Calculated properties

amorphous HfO2 with 6.7×10¹⁴ OH/cm², reaction O-H* + HfCl4 → O-HfCl3* + HCl at a full inhibitor layer of benzoic acid (bound by PhCOOH + OH* → C7H5O2* + H2O; 5.0 per nm²), less one molecule per cell,, 1.19 nm² periodic slab, gas held at 10 Pa; transition-state theory on r2SCAN+rVV10 (remark: not checked against measurements; a higher saddle may lie on the way; a surface atom is drawn up, over an unknown barrier; an unconfirmed saddle; one patch of a glass that a learned potential made; the inhibitors move aside, over an unknown barrier; with estimated vibrations); Arrhenius activation energy of the reaction from the adsorbed state (250 °C): 0.64 eV; log10 of the prefactor of the reaction from the adsorbed state in s⁻¹ (250 °C): 12.1; log10 of the rate constant of the reaction from the adsorbed state in s⁻¹ (250 °C): 5.9; log10 of the reaction probability per collision (250 °C): -6.5